Computed values

compound; symmetry; system; theory; remark; result
tetragonal BiZn2; I4_1/amd; -; r2SCAN; -; electronic DOS in a window of about ±0.2 eV centered on the Fermi energy 0.416 states/eV per atom
tetragonal BaSb2W; I4/mmm; -; PBEsol; -; electronic DOS in a window of about ±0.2 eV centered on the Fermi energy 0.476 states/eV per atom
orthorhombic CMo2N4Nb3; Amm2; +1.5% biaxial strain in the (001) plane, other dimensions held; PBE; -; "electronic DOS in a window of about ±0.2 eV centered on the Fermi energy 0.224 states/eV per atom; E_strained − E_unstrained 11.81 meV/atom; mean in-plane normal stress in the tension-positive convention 11.74 GPa"
cubic Ni3Si; Pm-3m; -; r2SCAN; doubtful; electronic DOS in a window of about ±0.2 eV centered on the Fermi energy 0.463 states/eV per atom
tetragonal AuPt; P4/mmm; +1% biaxial strain in the (110) plane, other dimensions held; revPBE; -; "electronic DOS in a window of about ±0.2 eV centered on the Fermi energy 0.829 states/eV per atom; mean magnitude of the group velocity on the Fermi surface 4.718 10⁵ m/s; E_strained − E_unstrained 3.775 meV/atom; mean in-plane normal stress in the tension-positive convention 3.337 GPa"
WMoSiN; Pmm2; -; revPBE; -; "electronic DOS in a window of about ±0.2 eV centered on the Fermi energy 0.436 states/eV per atom; mean magnitude of the group velocity on the Fermi surface 3.632 10⁵ m/s"
delta-TiH2; Fm-3m; -; PBE; doubtful: the average over energy may be far from the value at the Fermi level itself, and can even change the other way; electronic DOS in a window of about ±0.2 eV centered on the Fermi energy 0.582 states/eV per atom
orthorhombic Ag3Pd3Sn2; Pmm2; -1.6% biaxial strain in the (100) plane; r2SCAN; -; "electronic DOS in a window of about ±0.2 eV centered on the Fermi energy 0.369 states/eV per atom; E_strained − E_unstrained 4.576 meV/atom; mean in-plane normal stress in the tension-positive convention -2.898 GPa"
hexagonal Ga3Hf3In2; P-6m2; -; r2SCAN; -; electronic DOS in a window of about ±0.2 eV centered on the Fermi energy 0.492 states/eV per atom
MnFe7; Cmmm; -; r2SCAN; -; "electronic DOS in a window of about ±0.2 eV centered on the Fermi energy 0.667 states/eV per atom; spin polarisation in the vicinity of the Fermi level -16.28 %; maximum local spin moment 2.562 μ_B"
orthorhombic MoNb2W; Cmm2; +1.6% uniaxial strain along [100]; PBE; -; "electronic DOS in a window of about ±0.2 eV centered on the Fermi energy 0.653 states/eV per atom; mean magnitude of the group velocity on the Fermi surface 6.046 10⁵ m/s; E_strained − E_unstrained 3.322 meV/atom; uniaxial tensile stress (negative in compression) 4.452 GPa"
orthorhombic Ru3W2; Fmmm; on the lattice of W2Mo3; PBEsol; -; electronic DOS in a window of about ±0.2 eV centered on the Fermi energy 1.515 states/eV per atom